{"formula": "unsupported 6-cation-layer (001) slab cleaved from ferroelectric o-ZrO2 (Pca21)", "case": "polar axis c, with 1 × (O²⁻ added on the positive face and O²⁻ taken off on the negative face) per 27 Å² cell, faces named by its polarization as cut", "xc": "LDA on r2SCAN+rVV10 geometries", "remark": "not checked against measurements", "relative energy of the parent bulk polymorph, referenced to bulk monoclinic P21/c [meV per cation]": 40.1}
{"formula": "a free-standing (111) film of 3 cation layers cut from polar orthorhombic (Pca21) HfO2", "case": "polar axis c, with 4 × (O replaced by 2 F) on each face per 45 Å² cell, faces named by its polarization as cut", "xc": "PBEsol on r2SCAN+rVV10 geometries", "remark": "not checked against measurements", "relative energy of the parent bulk polymorph, referenced to bulk monoclinic P21/c [meV per cation]": 60.0}
{"formula": "a free-standing (110) film of 4 cation layers cut from tetragonal (P42/nmc) Hf0.5Zr0.5O2", "case": "indexed on a 3.6 × 3.6 × 5.2 Å cell, Hf and Zr in alternate planes, bare, held to its symmetry", "xc": "r2SCAN on r2SCAN+rVV10 geometries", "remark": "not checked against measurements", "relative energy of the parent bulk polymorph, referenced to bulk monoclinic P21/c [meV per cation]": 114.1}